Calculated properties

Calculations on the (101) surface of Pt4AgCu5 [P4/mmm] (5.4 Å film) with HISS yield a calculated band gap of 0.0 eV.

With DFT (PBEsol), we obtain for the point defect Sc_{Sr} in cubic perovskite SrCsF₃ (1 of 8 replaced) (remark: doubtful: the moment doesn't fit the electron count, so bands are partly filled on this k-mesh) a net spin moment of the cell of 0.745 μB and a largest spin moment on one atom of 0.295 μB.

With r2SCAN meta-GGA, we obtain for the point defect Au_{Pd} (site 2 of 5) in ZnPd₁₄Sc [P4/mmm, tetragonal] (doped with 7.14% gold) a density of states within about 0.4 eV of the Fermi level of 0.917 states/eV per atom.

Calculations on the (100) surface of Fr5AuBr4 [I4/mmm] (10.3 Å film) with r2SCAN meta-GGA yield an ionization energy of 4.5 eV.

Calculations on GaZrHf₃Si [C2, monoclinic] with DFT (PBEsol) yield an energy of formation of -0.6 eV/atom.

Calculations on the (100) AgScSrTe₃ surface [P2₁/m, monoclinic] (16.2-Å-thick slab) with r2SCAN meta-GGA yield a surface energy of 0.6 J/m2.

With HISS, we obtain for the (10-10) surface of Y3ZnGa3Ge2 [P-62m] (18.3 Å film) a calculated band gap of 0.0 eV.

Calculations on the point defect Sn_{Ti}⁰ in SnZnNbTi [Pmmm, orthorhombic] (32-atom supercell, referenced to the pure elements) with BEEF-vdW (remark: doubtful: it includes the strain energy of another functional's geometry) yield a defect formation energy of 1.8 eV.

Calculations on Pd substituting for Ag in chalcopyrite AgGaSe2 [I-42d] (1 in 10) with HISS yield a calculated widest gap near the Fermi level of 1.891 eV, a calculated gap between filled and empty levels of 1.891 eV, a net spin moment of the cell of 1 μB and a largest spin moment on one atom of 0.718 μB. Experimentally, undoped AgGaSe2 (chalcopyrite, I-42d) has a band gap of 1.8 eV (298 K, direct).

With DFT (PBEsol), we obtain for AlCoTi [P6̄2m, hexagonal] a net moment of 0.0 μB/atom.

With vdW-DF-cx, we obtain for Sr₆Te₂SeI₆ [C2/m, monoclinic] (remark: doubtful: it includes the strain energy of another functional's geometry) an energy of formation of -2.0 eV/atom.

With r2SCAN meta-GGA, we obtain for the point defect V_{Ti}⁰ in Al₅CoTi [P4/mmm, tetragonal] (simulation box of 28 atoms) a mean outward shift of the defect site's first shell of neighbours of -0.024 Å and a largest shift of a host atom of 0.038 Å.

With HSE06 hybrid DFT, we obtain for the point defect Ag_{Cd} (site 2 of 5) in ordered Cd₀.₆₂₅Zn₀.₃₇₅S [P3m1, trigonal] (1 of 15 replaced) (remark: doubtful: it includes the strain energy of another functional's geometry) a substitution energy of 2.4 eV.

With TM, we obtain for an atomically thin sheet of Sn₃HfS₄Se₄ [Cm, monoclinic] (1L nanosheet) an ionization energy of 6.3 eV.

With r2SCAN+SOC, we obtain for the (001) Pd₂Mg surface [Pnma, orthorhombic] (8.1-Å-thick slab) a surface energy of 1.5 J/m2.

With BLYP, we obtain for Y₃Ge₄ [Cmcm, orthorhombic] a calculated band gap of 0.0 eV.